LaYSeTe (R3m)
functional: hybrid DFT (HSE06)
ΔE_f: -1.90 eV atom⁻¹